Simulation summary

A surface O atom (bonded to H and Si; donating an H bond to O; 1.2 Å below the adsorbate-free surface's top heavy atom) beside reacted H2O (split into OH (on Si) and H (on O)) on dehydrated amorphous SiO2 with strained, exposed Si sites and 1.4 free OH/nm² (surface coverage 0.69 nm⁻²) was studied in r2SCAN+rVV10 (remark: one small patch, and a learned potential made the glass; the surface is metastable, as it has a lower form; other products may be lower), where its O–H bond length equals 0.97 Å, its O–Si bond length equals 1.60 Å and its H-bond distance between its own H and the accepting O atom equals 1.81 Å.
A surface O atom (bonded to H and 2 Al, and to Ga of the adsorbate; donating 2 H bonds to O; level with the adsorbate-free surface's top heavy atom) beside intact adsorbed GaF3 on hydroxylated α-Al2O3(0001) surface with 15.3 bridging OH groups per nm² (surface coverage 0.73 nm⁻²) was studied in r2SCAN+rVV10, where its O–H bond length equals 0.99 Å, its d_min(O–Al) equals 1.91 Å, its O-Al bond length (max) equals 2.12 Å, its bond length between surface O and adsorbate Ga equals 1.88 Å and its d_min(H···O) as H-bond donor equals 1.97 Å.